Task: estimate the a collision-limit estimate on ωB97M-V//PBE0-D3(BJ) result for the gas-phase reaction [Mg(NCO)2]2 → 2 Mg(NCO)2 (remark: not checked against measurements).
Answer: log10 of an upper bound on the high-pressure rate constant in s⁻¹ at 200 °C -4.9, log10 of an upper bound on the high-pressure rate constant in s⁻¹ at 300 °C -1.0 and log10 of an upper bound on the high-pressure rate constant in s⁻¹ at 400 °C 1.7

Task: estimate the a collision-limit estimate on ωB97M-V//PBE0-D3(BJ) result for the gas-phase reaction Pt(iPr-amd)2 → Pt(iPr-amd) + iPr-amd (iPr-amd: N,N'-diisopropylacetamidinato) (remark: not checked against measurements).
Answer: log10 of an upper bound on the high-pressure rate constant in s⁻¹ at 200 °C -26.0, log10 of an upper bound on the high-pressure rate constant in s⁻¹ at 300 °C -17.6 and log10 of an upper bound on the high-pressure rate constant in s⁻¹ at 400 °C -11.7

Task: estimate the a collision-limit estimate on ωB97M(2)//PBE0-D3(BJ) result for the gas-phase reaction Ti(NMe2) → Ti + NMe2 (remark: not checked against measurements; a ground state's spin is unsure).
Answer: log10 of an upper bound on the high-pressure rate constant in s⁻¹ at 200 °C -13.3, log10 of an upper bound on the high-pressure rate constant in s⁻¹ at 300 °C -8.0 and log10 of an upper bound on the high-pressure rate constant in s⁻¹ at 400 °C -4.4

Task: estimate the a collision-limit estimate on ωB97M-V//PBE0-D3(BJ) result for the gas-phase reaction LaCp2(iPr) → LaCp2 + iPr (remark: not checked against measurements).
Answer: log10 of an upper bound on the high-pressure rate constant in s⁻¹ at 200 °C -7.6, log10 of an upper bound on the high-pressure rate constant in s⁻¹ at 300 °C -2.8 and log10 of an upper bound on the high-pressure rate constant in s⁻¹ at 400 °C 0.5

Task: estimate the a collision-limit estimate on ωB97M(2)//PBE0-D3(BJ) result for the gas-phase reaction FeCpH(CO)2 → FeCp(CO)2 + H (remark: not checked against measurements; far from the other functionals).
Answer: log10 of an upper bound on the high-pressure rate constant in s⁻¹ at 200 °C -18.3, log10 of an upper bound on the high-pressure rate constant in s⁻¹ at 300 °C -12.1 and log10 of an upper bound on the high-pressure rate constant in s⁻¹ at 400 °C -7.8

Task: estimate the a collision-limit estimate on CCSD(T)//PBE0-D3(BJ) result for the gas-phase reaction [Mg(nPr)2]2 → 2 Mg(nPr)2 (remark: not checked against measurements).
Answer: log10 of an upper bound on the high-pressure rate constant in s⁻¹ at 200 °C 6.7, log10 of an upper bound on the high-pressure rate constant in s⁻¹ at 300 °C 9.0 and log10 of an upper bound on the high-pressure rate constant in s⁻¹ at 400 °C 10.7

Task: estimate the a collision-limit estimate on ωB97M-V//PBE0-D3(BJ) result for the gas-phase reaction Pt(CO)3(PMe3) → Pt(CO)3 + PMe3 (remark: not checked against measurements).
Answer: log10 of an upper bound on the high-pressure rate constant in s⁻¹ at 200 °C 6.8, log10 of an upper bound on the high-pressure rate constant in s⁻¹ at 300 °C 8.9 and log10 of an upper bound on the high-pressure rate constant in s⁻¹ at 400 °C 10.3

Task: estimate the a collision-limit estimate on ωB97M-V//PBE0-D3(BJ) result for the gas-phase reaction IrCp(CO)(N2) → IrCp(N2) + CO (remark: not checked against measurements).
Answer: log10 of an upper bound on the high-pressure rate constant in s⁻¹ at 200 °C -9.8, log10 of an upper bound on the high-pressure rate constant in s⁻¹ at 300 °C -4.9 and log10 of an upper bound on the high-pressure rate constant in s⁻¹ at 400 °C -1.5

Q: What does a collision-limit estimate on ωB97M(2)//PBE0-D3(BJ) give for the gas-phase reaction PI2 → PI + I (remark: not checked against measurements)?
A: The log10 of an upper bound on the high-pressure rate constant in s⁻¹ at 200 °C is -5.9, the log10 of an upper bound on the high-pressure rate constant in s⁻¹ at 300 °C is -2.2 and the log10 of an upper bound on the high-pressure rate constant in s⁻¹ at 400 °C is 0.5.

Task: estimate the a collision-limit estimate on ωB97M(2)//PBE0-D3(BJ) result for the gas-phase reaction InHMe2 → InMe2 + H (remark: not checked against measurements).
Answer: log10 of an upper bound on the high-pressure rate constant in s⁻¹ at 200 °C -16.2, log10 of an upper bound on the high-pressure rate constant in s⁻¹ at 300 °C -10.5 and log10 of an upper bound on the high-pressure rate constant in s⁻¹ at 400 °C -6.4

Task: estimate the a collision-limit estimate on ωB97M(2)//PBE0-D3(BJ) result for the gas-phase reaction WF → W + F (remark: not checked against measurements; a ground state's spin is unsure).
Answer: log10 of an upper bound on the high-pressure rate constant in s⁻¹ at 200 °C -43.2, log10 of an upper bound on the high-pressure rate constant in s⁻¹ at 300 °C -33.1 and log10 of an upper bound on the high-pressure rate constant in s⁻¹ at 400 °C -26.0

Q: What does a collision-limit estimate on ωB97M(2)//PBE0-D3(BJ) give for the gas-phase reaction SiF2(OH)2 → SiF2(OH) + OH (remark: not checked against measurements)?
A: The log10 of an upper bound on the high-pressure rate constant in s⁻¹ at 200 °C is -45.3, the log10 of an upper bound on the high-pressure rate constant in s⁻¹ at 300 °C is -34.3 and the log10 of an upper bound on the high-pressure rate constant in s⁻¹ at 400 °C is -26.5.